Formula  Symmetry  Case  Method  Remark  Result
nickel monogermanide (NiGe)  #191  (10-10) surface plane, 5.7 Å thick film  DFT-LDA  doubtful: it includes the strain energy of another functional's geometry  surface energy 1.74 J/m²
nevskite (bismuth monoselenide)  #164  Si_Bi center (site 2 of 3), 5.56% Si substitution  BEEF-vdW  doubtful: the moment doesn't fit the electron count, so bands are partly filled on this k-mesh  computed ε(lowest unoccupied) − ε(highest occupied) 0.000 eV
NbMoS2Se2  Pmm2  -  optB88-vdW  -  average DOS within approximately ±0.4 eV of the Fermi level 0.539 states/eV per atom
yttrium orthoniobate (YNbO4)  #13  (010) surface plane, 10.8 Å thick film  HSE06 hybrid DFT  -  ionization potential 8.12 eV
barium palladium aluminum silicide (BaPdAlSi2)  #119  -  r2SCAN meta-GGA  -  average DOS within approximately ±0.4 eV of the Fermi level 0.271 states/eV per atom
ordered Cd0.8Zn0.2S(11-20) surface  #160  8.1 Å thick film  HSE06 hybrid DFT  -  average nearest-neighbor distance ⟨dNN⟩ 2.428 angstrom; film thickness (nucleus to nucleus) 6.584 angstrom; minimum nearest-neighbour distance 2.268 angstrom
CoPtCu2 intermetallic  #99  -  r2SCAN meta-GGA  -  average DOS within approximately ±0.4 eV of the Fermi level 0.602 states/eV per atom; spin polarization around the Fermi energy -43.07 %; maximum atom-resolved spin moment 2.033 μ_B
lanthanum gallium silicide (La2GaSi5)  #38  -  PET-MAD-S 1.6 (machine-learned potential)  -  bulk modulus K 68 GPa